Calculated properties

* O interstitial near the o-Hf0.5Zr0.5O2(100)/a-SiO2 interface, host a-SiO2, depth from interface 2: 1.0 Å, bonded neighbors: 1 O at q = +2, 1 Hf and 1 Si at q = -2: HISS (remark: one site in one model; a metastable level in HSE06; includes a wider rearrangement of the stack; the defect moves or rebonds away from this site; its depth differs with its charge; the same calculation in HSE06 missed its lab check) Fermi energy, from the orthorhombic Hf0.5Zr0.5O2 VBM, at which charge states +2 and +1 are equally stable 3.03 eV, Fermi energy, from the orthorhombic Hf0.5Zr0.5O2 VBM, at which charge states 0 and -1 are equally stable 3.13 eV, Fermi energy, from the orthorhombic Hf0.5Zr0.5O2 VBM, at which charge states -1 and -2 are equally stable 2.04 eV